Calculated properties

With r2SCAN ΔSCF on r2SCAN+rVV10 geometries, we obtain for a surface Cu atom (bonded to 9 Cu, and to Al of the adsorbate; level with the adsorbate-free surface's top heavy atom; one of 2 alike) beside intact adsorbed AlMe2Cl on bare (111)-oriented copper surface (coverage = 1.14/nm2) (remark: its lab check passed, but had no case like this) a Cu 2p3/2 core-level binding energy relative to EF (calibrated against one experimental peak) of 932.74 eV, a Cu 2p3/2 CLS relative to the substrate component of -0.06 eV, a Cu 2p3/2 initial-state shift vs. the substrate line of -0.10 eV and a relaxation contribution to the Cu 2p3/2 chemical shift with respect to the substrate peak of 0.04 eV.